* In1 P2 Pd7 Te2 [I4/mmm]: DFT (r2SCAN) reflectivity at 450 nm 64 %, reflectivity at 550 nm 69 %, reflectivity at 633 nm 70 %, reflectivity at 650 nm 70 %
* Li3Sc3SiS8 [R-3m]: DFT (r2SCAN) electron effective mass 0.45 m₀
* Ba2Pd3PtGa4 intermetallic [P-4m2]: DFT (r2SCAN) number of electrons in occupied 4s states per Ga atom 1.4, E_F-referenced center of mass of the occupied Ga 4s partial DOS -6.23 eV, number of electrons in occupied 4p states per Ga atom 2.2, E_F-referenced center of mass of the occupied Ga 4p partial DOS -2.80 eV
* La4CoCl5 [C2/m]: r2SCAN+rVV10 enthalpy of formation -1.97 eV/atom
* gadolinium palladium silicide Gd2PdSi3 [P6/mmm]: DFT (r2SCAN) enthalpy of formation -0.93 eV/atom
* cesium silver gold iodide Cs6AgAu2I3 [C2/m]: r2SCAN+rVV10 mean Bader effective charge Q_B of Cs 0.79 e, mean Bader effective charge Q_B of Ag -0.71 e, mean Bader effective charge Q_B of Au -0.80 e, mean Bader effective charge Q_B of I -0.81 e
* Nb14WAl [P4/mmm]: DFT (r2SCAN) unscreened plasma energy of the conduction electrons 5.62 eV, position of the lowest plasmon resonance 21.22 eV, negative of the ratio of the real to the imaginary part of the permittivity at 633 nm 0.54, solar absorptance of an opaque sample 31 %, T_lum (film thickness 10 nm) 23 %, spectral width of the hyperbolic regime 0.00 eV
* rubidium neptunium chloride Rb2NpCl8 [C2/m]: r2SCAN+U Cl–Cl nearest-neighbor distance 2.00 Å, nearest-neighbour Np–Cl distance 2.61 Å, nearest-neighbour Rb–Cl distance 3.26 Å
* barium indium oxide BaIn2O4 [P2_1/m]: DFT (r2SCAN) density-of-states mass of conduction electrons 0.34 m₀, effective density of states for electrons at room temperature 5e+18 cm^-3, ΔE to next CB 1.89 eV, hole effective mass 2.7 m₀, m*_DOS,h 4.7 m₀, effective density of states for holes at room temperature 2.6e+20 cm^-3
* Cs1 F3 O1 V1 [Pbam]: r2SCAN+U bulk/shear modulus ratio 1.87, longitudinal wave speed c_L 3.72 km s⁻¹, speed of sound (transverse waves) 2.08 km s⁻¹, mean sound velocity v_m 2.32 km s⁻¹, Debye temperature 267 K, κ_min 0.66 W/mK
* N2 P1 S1 Zr4 [P-6m2]: DFT (r2SCAN) interband ε_2 at 3 eV 13, interband ε_2 at 5 eV 7.1
* lanthanum vanadium nitride La2V2N3 [C2/m]: DFT (r2SCAN) La-site V_zz -16.5 ×10²¹ V/m², η_Q(La) 0.54, magnitude of C_Q(La) 82.2 MHz, highest La NQR frequency 17.1 MHz, V-site V_zz -6.37 ×10²¹ V/m², η_Q(V) 0.67